Calculated properties

1. isolated neutral Li–Ar atom pair, lowest electronic state found, the interaction energy over the bare nuclei's repulsion: scalar-relativistic r2SCAN (remark: not checked against measurements) screening function at an interatomic distance of 0.6 Å 0.0857, screening function at an interatomic distance of 0.7 Å 0.0669, screening function at an interatomic distance of 0.8 Å 0.0538, screening function at an interatomic distance of 0.9 Å 0.0430, screening function at an interatomic distance of 1 Å 0.0334, screening function at an interatomic distance of 1.1 Å 0.0252